Calculated properties

With mBJ, we obtain for In4GaSb5 [I-4] an electron effective mass of 0.02 m_e. Calculations on C₅H₄Br₂OS₂ [C2/c, no. 15] (at 4 GPa) with HLE16 yield an electron effective mass of 1.47 m_e. With GLLB-SC, we obtain for As₂SO₂ [C2, no. 5] ((001) in-plane biaxial strain of +1.5%) an electron effective mass of 0.96 m_e. Calculations on C₅H₅ClIP [P2₁/m, no. 11] with HLE16 (remark: doubtful) yield an electron effective mass of 4.80 m_e. Calculations on S [P21/c] (-1% biaxial strain in the (010) plane) with rev-vdW-DF2 (remark: doubtful) yield an electron effective mass of 1.49 m_e. Calculations on GeF₄ [C2/c, no. 15] with LDA yield an electron effective mass of 0.97 m_e. Calculations on MgZrN₂ [I4₁/amd, no. 141] with r²SCAN yield an electron effective mass of 0.28 m_e. Calculations on Cd₄ZnS₅ [I-4m2, no. 119] with GGA-PBEsol yield an electron effective mass of 0.12 m_e.